CsTaB₆O₁₂ in R3̄c, #167, gap: G0W0 by the Bethe-Salpeter equation (on r2SCAN's bands) => BSE-calculated electron–hole binding energy of the lowest-lying spin-singlet exciton 2.095 eV, energy separation from S_1 to the first bright excitonic state 101 meV, splitting between the lowest singlet and the first non-dark singlet 101 meV, total oscillator strength of the lowest bright exciton 0.15 per nm³, lowest bright exciton oscillator strength for optimally polarised light 0.2 per nm³, E(S_1) − E(T_1) 226.7 meV
YCBr in C2/m, #12, wavelength: 633, thickness: 10 by DFT (PBEsol) => smallest eigenvalue of the plasma frequency tensor 0.34 eV, ω_p,mid/ω_p,max (principal values) 0.78, transparency bandwidth above the lowest plasmon energy 0.08 eV, R(633 nm) 35 %, plasmonic quality factor −ε_1/ε_2 at 633 nm 0.00, lightness index L* 58
BaHfCl6 in P-31c by r2SCAN+rVV10 => atomic volume 30.7 Å3/atom
ScAlB4 in P6/mmm by DFT (r2SCAN) => smallest eigenvalue of the plasma frequency tensor 5.15 eV, solar-weighted absorptance of a planar surface 48 %, plasmonic quality factor −ε_1/ε_2 at 555 nm 0.00, R(555 nm) 22 %, visible light transmission (VLT) at 10 nm film thickness 61 %, 555 nm reflectivity contrast between light polarizations 9 points